[PBE0-D3(BJ)] gaseous Pd(PF3)4: d_Pd-P (central atom-ligand bond) = 2.267 Å, intrinsic atomic orbital charge on the central Pd = 0.12 e, Bader charge of the central Pd atom = -0.24 e
[PBE0-D3(BJ)] gaseous Pd(PMe3)3: d_Pd-P (central atom-ligand bond) = 2.288 Å, intrinsic atomic orbital charge on the central Pd = -0.12 e, Bader charge of the central Pd atom = -0.32 e
[ωB97X-D3(BJ)] gaseous Pd(PF3), name: (trifluorophosphine)palladium: interatomic distance d(Pd-P) = 2.113 Å
[ωB97X-D3(BJ)] gaseous Pd(PF3)3⁻, doublet, anion of: tris(trifluorophosphine)palladium: center–ligand internuclear distance R(Pd–P) = 2.185 Å, minimum P-Pd-P angle = 119 °, largest P–Pd–P bond angle = 121 °